Calculated properties

Task: estimate the MS-PBEl result for Au1 Cr1 Rh6 in #123 (remark: doubtful).
Answer: volume 14 Å³/atom

Q: What does PBEsol give for Ca1 Co2 Ga2 in #139?
A: The volume is 16 Å³/atom.

Task: estimate the PET-OMat-S (machine-learned potential) result for BeGa2Te4 in I-4 (+1% biaxial strain in the (001) plane).
Answer: volume 30 Å³/atom

Q: What does PBEsol give for Au1 Li1 O4 Sr2 in #123 (+2% isotropic strain within the (001) plane)?
A: The volume is 14 Å³/atom.

Task: estimate the SevenNet-l3i5 (machine-learned potential) result for CeTeF in P63/mmc.
Answer: volume 23 Å³/atom

Q: What does TM give for Co1 Ga2 Hg1 Sr1 in #123?
A: The volume is 21 Å³/atom.

Q: What does HSE06 give for CsAgS3 in C2/c (+1% biaxial strain in the (001) plane)?
A: The volume is 31 Å³/atom.

Q: What does PBEsol give for NbW2B6 in R-3m?
A: The volume is 9 Å³/atom.